{"formula": "indium gallium oxide (amorphous, 2 In per 1 Ga)", "case": "O atom (bonded to 2 In and 1 Ga at 1.86 to 2.06 Å), non-defective cell, melt-quench realization 3", "xc": "LAK on r2SCAN geometries", "remark": "such values missed their lab check; a learned potential made the glass", "¹⁷O C_Q [MHz]": 4.48}
{"formula": "amorphous In-Ga-Zn oxide (In:Ga:Zn = 2:1:3)", "case": "O atom (bonded to 1 In and 3 Zn; 3.66 Å from the defect) at an O vacancy (charge +2; the missing O was bonded to 3 In and 1 Zn; nearest metals In at 2.1 Å, In at 2.4 Å, In at 2.7 Å, Zn at 2.8 Å and Zn at 3.4 Å)", "xc": "LAK on r2SCAN geometries", "remark": "such values missed their lab check; a learned potential made the glass; includes a lasting rearrangement of the glass; the sign means little, as η is near 1", "¹⁷O C_Q [MHz]": 2.39}
{"formula": "indium zinc oxide (amorphous, 2 In per 1 Zn)", "case": "O atom (bonded to 2 In and 2 Zn at 2.04 to 2.31 Å), non-defective cell, melt-quench realization 7", "xc": "r2SCAN with semicore states", "remark": "such values missed their lab check; a learned potential made the glass", "¹⁷O C_Q [MHz]": -2.95}
{"formula": "gallium zinc oxide (amorphous, 1 Ga per 5 Zn)", "case": "O atom (bonded to 4 Zn; 3.08 Å from the defect) at an O vacancy holding one H (charge +1; as H on metal; the missing O was bonded to 1 Ga and 2 Zn; nearest metals Zn at 1.7 Å, Zn at 1.9 Å, Ga at 2.4 Å, Zn at 2.8 Å and Zn at 2.8 Å)", "xc": "LAK on r2SCAN geometries", "remark": "such values missed their lab check; a learned potential made the glass", "¹⁷O C_Q [MHz]": -1.66}
{"formula": "amorphous In-Ga-Zn oxide (In:Ga:Zn = 4:1:1)", "case": "O atom (bonded to 2 In and 1 Ga; 3.28 Å from the defect) at an O vacancy (charge 0; the missing O was bonded to 2 In, 1 Ga and 1 Zn; nearest metals Zn at 1.7 Å, Ga at 1.7 Å, In at 2.4 Å, In at 2.4 Å and Ga at 3.3 Å)", "xc": "HSE06 on r2SCAN geometries", "remark": "such values missed their lab check; a learned potential made the glass", "¹⁷O C_Q [MHz]": 6.00}
{"formula": "amorphous In-Zn oxide (In:Zn = 5:1)", "case": "O atom (bonded to 3 In and 1 Zn; 2.91 Å from the defect) at an O vacancy with one H 4.1 Å away (charge +1; as H on metal; the missing O was bonded to 4 In; the metals nearest to the vacant site are In at 2.2 Å, In at 2.3 Å, In at 2.5 Å, In at 2.7 Å and Zn at 2.9 Å)", "xc": "HSE06 on r2SCAN geometries", "remark": "such values missed their lab check; a learned potential made the glass", "¹⁷O C_Q [MHz]": 5.37}
{"formula": "gallium zinc oxide (amorphous, 1 Ga per 1 Zn)", "case": "O atom (bonded to 2 Ga and 1 Zn; 3.24 Å from the defect) at interstitial H (charge -1; as H on metal; nearest metals Zn at 1.6 Å, Zn at 1.7 Å, Ga at 2.8 Å, Ga at 3.3 Å and Zn at 3.4 Å)", "xc": "HSE06 on r2SCAN geometries", "remark": "such values missed their lab check; a learned potential made the glass; usually not the lowest form at this charge; includes a lasting rearrangement of the glass", "¹⁷O C_Q [MHz]": 5.05}
{"formula": "gallium zinc oxide (amorphous, 1 Ga per 2 Zn)", "case": "O atom (bonded to 2 Ga and 2 Zn; 3.07 Å from the defect) at interstitial H (charge +1; as a hydroxyl; nearest metals Zn at 2.4 Å, Ga at 2.4 Å, Zn at 2.5 Å, Zn at 2.7 Å and Ga at 2.9 Å)", "xc": "HSE06 on r2SCAN geometries", "remark": "such values missed their lab check; a learned potential made the glass", "¹⁷O C_Q [MHz]": 3.03}